Simulation summary

Calculations on CaI2 in Pnma (temperature: 300) with Boltzmann equation in PET-MAD, on a structure that the potential relaxed and DFT didn't yield a MLIP-BTE fraction of phonon thermal conductivity arising from intermode tunneling at 300 K of 8 %, a relative contribution of four-phonon processes to the scattering of heat-carrying modes at 300 K, from the Boltzmann transport equation with a machine-learned potential of 19 % and a phonon mean free path at which the normalized cumulative κL reaches 0.5 (BTE with an MLFF, T = 300 K) of 14.4 nm. Calculations on HgSc2S4 in Fd-3m (temperature: 300, grain: 50) with Boltzmann equation in PET-MAD, on a structure that the potential relaxed and DFT didn't yield a MLIP-BTE fraction of phonon thermal conductivity arising from intermode tunneling at 300 K of 12 %, a relative contribution of four-phonon processes to the scattering of heat-carrying modes at 300 K, from the Boltzmann transport equation with a machine-learned potential of 9 %, a phonon mean free path at which the normalized cumulative κL reaches 0.5 (BTE with an MLFF, T = 300 K) of 6.8 nm and a κl,avg (grain size 50 nm, 300 K, MLIP-BTE) of 1.71 W m-1 K-1. Calculations on monoclinic ZrO2 in P2_1/c (temperature: 300, grain: 20) with Boltzmann equation in PET-MAD, on a structure that the potential relaxed and DFT didn't yield a MLIP-BTE fraction of phonon thermal conductivity arising from intermode tunneling at 300 K of 5 %, a relative contribution of four-phonon processes to the scattering of heat-carrying modes at 300 K, from the Boltzmann transport equation with a machine-learned potential of 4 %, a phonon mean free path at which the normalized cumulative κL reaches 0.5 (BTE with an MLFF, T = 300 K) of 21.3 nm and a κl,avg (grain size 20 nm, 300 K, MLIP-BTE) of 5.17 W m-1 K-1. Calculations on La2O2BrCl in P4mm (temperature: 300) with Boltzmann equation in PET-MAD, on a structure that the potential relaxed and DFT didn't yield a MLIP-BTE fraction of phonon thermal conductivity arising from intermode tunneling at 300 K of 2 %, a relative contribution of four-phonon processes to the scattering of heat-carrying modes at 300 K, from the Boltzmann transport equation with a machine-learned potential of 7 % and a phonon mean free path at which the normalized cumulative κL reaches 0.5 (BTE with an MLFF, T = 300 K) of 18.3 nm.